Computed values

With PBEsol ΔSCF on r2SCAN+rVV10 geometries, we obtain for a surface Mo atom (bonded to 10 Mo, and to N of the adsorbate; 0.1 Å above the adsorbate-free surface's top heavy atom; one of 5 alike) beside reacted W(NtBu)2(NMe2)2 (split into C10H24N3W (on Mo) and C2H6N (on Mo)) on bare Mo(110) (coverage 0.65 per nm²) (remark: its lab check passed, but had no case like this; other products may be lower) a Mo 3d5/2 core-level binding energy (CLBE, Fermi-level reference, aligned to one measured peak) of 227.84 eV and a Mo 3d5/2 core-level shift with respect to the substrate line of -0.06 eV.